Simulation summary

HSE06 gives Li$_{8}$Sr$_{3}$Ca$_{3}$CuP$_{3}$N$_{12}$ (space group P2$_{1}$) a net moment of 0.00 μB per atom. HSE06 gives Rb$_{2}$LiY$_{4}$CuTa$_{8}$O$_{28}$ (space group C2) an energy of formation of -2.99 eV per atom. r2SCAN predicts that ordered ZnSn$_{0.5}$Si$_{0.5}$N$_{2}$ (space group Pmn2$_{1}$) has a net moment of 0.00 μB per atom. r2SCAN gives Ta (space group Cmmm) a density of 16.26 g/cm³, an energy above competing phases of 32 meV/atom, a cohesive energy of 7.93 eV/atom and a states at Fermi level of 0.61 per eV per atom. Experimentally, Ta (Im-3m) has a density of 16600 kg/m³ (at STP). Experimentally, Ta (bcc, Im-3m) has a cohesive energy of 8.1 eV per atom. r2SCAN predicts that full-Heusler Fe2TiGe (space group Fm-3m) has a bulk modulus of 233 GPa. PBEsol predicts that a ScW$_{3}$B$_{4}$(013) slab (space group Amm2) has a surface energy of 3.10 J/m². r2SCAN predicts that HoPd2Pb (space group Fm-3m) has an energy of formation of -0.77 eV per atom. r2SCAN predicts that Ni4In3SnO12 (space group R3) has a shear modulus of 79 GPa and a Young's modulus of 207 GPa. r2SCAN predicts that a Mo$_{6}$Cu$_{3}$Zn$_{2}$Al$_{13}$(100) slab (space group Pmmm) has a surface energy of 2.05 J/m². HSE06 predicts that Ba4Pd2ZrO8 (space group Immm) has a net moment of 0.00 μB per atom. r2SCAN+rVV10 gives Cs$_{2}$GeCl$_{4}$ (space group Pnma) a density of 3.39 g/cm³, an energy above competing phases of 9 meV/atom and a cohesive energy of 3.35 eV/atom. r2SCAN+rVV10 predicts that a MgZnBeTe$_{3}$(11$\bar{2}$1) slab (space group P6$_{1}$) (remark: perhaps lowered by a distortion) has a surface energy of 0.51 J/m². r2SCAN+U predicts that SrNd$_{2}$Co$_{2}$Si$_{3}$O$_{12}$ (space group I4$_{1}$/acd) (remark: 4f moments left out; the magnetic order is undecided) has a largest atomic moment of 2.65 μB, a magnetisation of 0.00 T and a lead of parallel spins over the best other order of -1 meV per magnetic atom. PBEsol gives Hf$_{2}$Zr$_{2}$Hg$_{2}$C$_{3}$ (space group P$\bar{3}$m1) an energy of formation of -0.79 eV per atom. r2SCAN predicts that Sc$_{2}$B$_{3}$C (space group Pmma) has a net moment of 0.00 μB per atom. band alignment in G0W0 (on r2SCAN's bands) predicts that a Cs$_{3}$AuI$_{2}$(10$\bar{1}$2) slab (space group P$\bar{3}$m1) (against: Si) has an ionisation energy by G0W0 of 6.25 eV, an electron affinity by G0W0 of 0.97 eV, a barrier for electrons from silicon by G0W0 at the most stable face of 3.65 eV, a barrier for holes from silicon by G0W0 at the most stable face of 0.31 eV and a limiting barrier from silicon by G0W0 of 0.31 eV.